[DFT (r2SCAN)] alpha-quartz GeO2 (space group #152), fluorine–fluorine defect pair (F_O–F_O), charge 0 (remark: such values missed their lab check): initial-state shift in Ge 2p core-electron binding energy (ΔCEBE) from its perfect-crystal value, for a single atom 0.4 Å from the defect center = 0.25 eV, initial-state shift in O 1s core-electron binding energy (ΔCEBE) from its perfect-crystal value, for a single atom 1.9 Å from the defect center = -0.10 eV, initial-state shift in O 1s core-electron binding energy (ΔCEBE) from its perfect-crystal value, for a single atom 2.1 Å from the defect center = 0.01 eV, initial-state shift in Ge 2p core-electron binding energy (ΔCEBE) from its perfect-crystal value, for a single atom 2.1 Å from the defect center = 0.13 eV, initial-state shift in O 1s core-electron binding energy (ΔCEBE) from its perfect-crystal value, for a single atom 3.3 Å from the defect center = -0.05 eV, initial-state shift in O 1s core-electron binding energy (ΔCEBE) from its perfect-crystal value, for a single atom 3.4 Å from the defect center = 0.00 eV
[DFT (r2SCAN)] diamond-cubic Ge (space group #227), indium–hydrogen defect pair (In_Ge–H_i), at the measured lattice, charge 0 (remark: such values missed their lab check; one k-point can split like atoms by about 0.3 eV): initial-state shift in Ge 2p core-electron binding energy (ΔCEBE) from its perfect-crystal value, for a single atom 4.3 Å from the defect center = -0.07 eV, Ge 2p ΔBE (initial state, defective minus perfect crystal, 2-atom average at 4.4 Å from the defect center) = 0.06 eV, initial-state Ge 2p core-level binding energy shift relative to the pristine crystal, averaged over 2 atoms at 4.5 Å from the defect center (lower value of 2 inequivalent site types at that distance) = -0.05 eV, initial-state ΔEB(Ge 2p) w.r.t. perfect crystal (one atom at r = 4.5 Å from defect center, higher-valued of 2 site types at this r) = 0.06 eV, Ge 2p ΔBE (initial state, defective minus perfect crystal, 2-atom average at 4.6 Å from the defect center) = 0.07 eV